| Crystal | Symmetry | Case | Functional | Remark | Result |
|---|---|---|---|---|---|
| ZrS2 (zirconium(IV) sulfide) | #166 | - | HSE06 + SOC | - | undoped carriers of each sign (900 K) 1.1e+16 per cm³ |
| Ti7NbN8 | #225 | at 600 K | r2SCAN meta-GGA | metallic, and in good metals electrons carry most of the heat; by r2SCAN, their part is 27 W/(m K) at 300 K; the lattice part leaves out scattering by electrons, so may be too high | lattice thermal conductivity 14 W/(m K); isotopically pure lattice thermal conductivity 14 W/(m K); lattice thermal conductivity in 100 nm grains 7.6 W/(m K); lattice thermal diffusivity 3.4 mm²/s; isochoric heat capacity 3.97 MJ/(m³ K); heat capacity weighted anharmonic linewidth percent of frequency 3.1 |
| Ba2AlGeP | P21/m | - | r2SCAN+rVV10 | - | mean phonon frequency (Ba) 80 cm-1; mean phonon frequency (Al) 258 cm-1; mean phonon frequency (Ge) 118 cm-1; mean phonon frequency (P) 230 cm-1 |
| CuGa2AsTe2 | #119 | - | r2SCAN and r2SCAN+rVV10 | - | static dielectric constant 14.2 |
| BaRhF6 (barium hexafluoridorhodate(IV)) | #148 | - | r2SCAN meta-GGA | - | nearest neighbours (Rh–F) 1.92 Å; nearest neighbours (Ba–F) 2.80 Å |
| Ca6MoO8 | #139 | - | r2SCAN+U | - | vibrational free energy (50 K) 58 meV/atom; vibrational free energy (100 K) 57 meV/atom; vibrational free energy (200 K) 50 meV/atom; vibrational free energy (298 K) 34 meV/atom; vibrational free energy (600 K) -53 meV/atom; vibrational free energy (1000 K) -225 meV/atom |
| ordered CrSe0.5S1.5 | #156 | at 600 K | r2SCAN+rVV10 | - | lattice thermal conductivity 17 W/(m K); isotopically pure lattice thermal conductivity 17 W/(m K); lattice thermal conductivity in 100 nm grains 11 W/(m K); lattice thermal diffusivity 7.6 mm²/s; isochoric heat capacity 2.24 MJ/(m³ K); heat capacity weighted anharmonic linewidth percent of frequency 0.91 |
| SrCoO3 (strontium cobaltate) | #33 | - | r2SCAN+U | - | mean phonon frequency (Sr) 123 cm-1; mean phonon frequency (Co) 353 cm-1; mean phonon frequency (O) 429 cm-1 |